Computed values

formula, space group, method, DOS near EF (about ±0.2 eV) [states/eV per atom]
molybdenum monoboride, #141, hybrid DFT (HSE06), 0.276